Sc3InAlN5 in Cm, #8, +1.2% biaxial strain in the (100) plane; SevenNet-l3i5+D3(BJ) (machine-learned potential); ΔE vs. the undeformed cell: 3.907 meV/atom; mean in-plane stress σ_∥ (positive = tensile): 4.679 GPa
MgZn3O4 in Cm, #8, +3.6% shear strain between [010] and [100]; rigid-ion Morse (force field); ΔE vs. the undeformed cell: 1.907 meV/atom; tangential stress: 1.448 GPa
chromium oxide bromide, 2D sheet, -1.5% biaxial strain in its plane; PET-OMat-S (machine-learned potential); ΔE vs. the undeformed cell: 5.154 meV/atom; average in-plane stress σ_2D (+ tensile, − compressive): -2.585 N/m
Re2Se3S, 2D sheet, -0.75% biaxial strain in its plane; DFT-PBEsol; ΔE vs. the undeformed cell: 2.286 meV/atom; average in-plane stress σ_2D (+ tensile, − compressive): -1.343 N/m
SnWTe4 in P-6m2, #187, +3% biaxial strain in the (0001) plane; rev-vdW-DF2 (remark: doubtful); ΔE vs. the undeformed cell: 16.75 meV/atom
WSeTe, 2D sheet, +1% biaxial strain in its plane; DFT-PBE; ΔE vs. the undeformed cell: 2.092 meV/atom; average in-plane stress σ_2D (+ tensile, − compressive): 1.157 N/m
2H-WSe2 in P63/mmc, -4.5% uniaxial strain along [0001]; DFT (LDA); ΔE vs. the undeformed cell: 8.882 meV/atom; σ (uniaxial, tension positive): -3.681 GPa
AlInGa4N6 in Cm, #8, +1.5% shear strain between [100] and [010]; SevenNet-l3i5 (machine-learned potential); ΔE vs. the undeformed cell: 0.718 meV/atom; tangential stress: 1.260 GPa
Li2Ni3NbO8 in P6_3mc, #186, -1.5% biaxial strain in the (0001) plane; SevenNet-l3i5 (machine-learned potential); ΔE vs. the undeformed cell: 2.686 meV/atom; mean in-plane stress σ_∥ (positive = tensile): -2.802 GPa
indium(II) telluride-I, -2.25% uniaxial strain along [110]; PET-OMAD-S (machine-learned potential); ΔE vs. the undeformed cell: 1.779 meV/atom; σ (uniaxial, tension positive): -0.835 GPa
CuGaCd in Pmmm, #47, -1.5% biaxial strain in the (001) plane; PET-MAD-S 1.6 (machine-learned potential); ΔE vs. the undeformed cell: 4.574 meV/atom; mean in-plane stress σ_∥ (positive = tensile): -2.797 GPa
tantalum monophosphide in I4_1md, #109, -4.5% uniaxial strain along [100]; DFT-PBEsol; ΔE vs. the undeformed cell: 27.67 meV/atom; σ (uniaxial, tension positive): -12.95 GPa
In4BP5 in Cm, #8, -1% biaxial strain in the (001) plane; PET-OMAD-S (machine-learned potential); ΔE vs. the undeformed cell: 1.620 meV/atom; mean in-plane stress σ_∥ (positive = tensile): -1.207 GPa
Mg3ZnO4 in Pm-3m, #221, -4.5% uniaxial strain along [111]; PET-OMat-S (machine-learned potential); ΔE vs. the undeformed cell: 18.28 meV/atom; σ (uniaxial, tension positive): -13.04 GPa
Si2GeSn in R3m, #160, -2.4% biaxial strain in the (0001) plane; GFN1-xTB (tight binding); ΔE vs. the undeformed cell: 13.30 meV/atom; mean in-plane stress σ_∥ (positive = tensile): -3.501 GPa
Ga3AlN2P2 in Cmm2, #35, +2.4% biaxial strain in the (001) plane; MACE-MPA-0 (machine-learned potential); ΔE vs. the undeformed cell: 5.909 meV/atom; mean in-plane stress σ_∥ (positive = tensile): 2.487 GPa